Computed values

cubic HfVF6 (Fm-3m), Cl incorporated on the F sublattice, 4.17% Cl-doped
functional: mTASK
net spin moment of the cell: 12 μB
largest spin moment on one atom: 2.846 μB

rhombohedral B2PSb (R3m), neutral Sb vacancy (site 1 of 2), periodic cell with 32 atoms
functional: EV93
net spin moment of the cell: 0.994 μB
largest spin moment on one atom: 0.318 μB

monoclinic MnPtSe4 (C2/m), Cr incorporated on the Mn sublattice, 1 out of 6
functional: r2SCAN+rVV10
remark: not the ground state; doubtful: the moment doesn't fit the electron count, so bands are partly filled on this k-mesh
net spin moment of the cell: 17.74 μB
largest spin moment on one atom: 3.449 μB

trigonal TlMnVCl6 (P312), neutral Cl vacancy, periodic cell with 27 atoms
functional: HISS
net spin moment of the cell: 22 μB
largest spin moment on one atom: 4.623 μB

Mg2GaAl3O8 (R3m), P substituting for O (next to 3 Al and 1 Mg), 1 in 32
functional: r2SCAN+rVV10
net spin moment of the cell: 1 μB
largest spin moment on one atom: 0.430 μB

monoclinic BaAg2IrF8 (P2/m), neutral interstitial Cu, periodic cell with 36 atoms
functional: HSE06
net spin moment of the cell: 2 μB
largest spin moment on one atom: 0.593 μB

3R-MoS2 (R3m), Bi substituting for Mo, 1 in 12
functional: rVV10
net spin moment of the cell: 0.995 μB
largest spin moment on one atom: 0.165 μB

CaCuW2O8 (P-1), neutral O vacancy (site 3 of 4), 36-atom cell
functional: SOGGA
net spin moment of the cell: 1.003 μB
largest spin moment on one atom: 0.471 μB